Computed values

PtV₇ (Im3̄m) by BEEF-vdW → electronic density of states near the Fermi level (within about 0.4 eV) 1.199 states/eV per atom
Cu₃AsS₄ (P4̄3m) by r²SCAN+SOC → electronic density of states near the Fermi level (within about 0.4 eV) 0.349 states/eV per atom
Ta3Cr8Ga (P3m1) by optB88-vdW → electronic density of states near the Fermi level (within about 0.4 eV) 0.857 states/eV per atom
Sr2PtZn3Ga4 (P-4m2), neutral Pt-on-Zn antisite (5-fold site), 30-atom cell by r2SCAN → electronic density of states near the Fermi level (within about 0.4 eV) 0.405 states/eV per atom
In₂ZnPdPt₂Hf₃ (Cm) by r2SCAN → electronic density of states near the Fermi level (within about 0.4 eV) 0.335 states/eV per atom
Ta2NbW3 (Cmmm), neutral Nb-on-W antisite (next to 2 Nb and 6 Ta), 36-atom cell by LDA → electronic density of states near the Fermi level (within about 0.4 eV) 0.752 states/eV per atom
Ti5Si3 (P63/mcm), C substituting for Si, 8.33% C by HSE06 → electronic density of states near the Fermi level (within about 0.4 eV) 0.426 states/eV per atom
Pt₂Mo₂NbSi₆ (Cm) by HSE06 → electronic density of states near the Fermi level (within about 0.4 eV) 0.351 states/eV per atom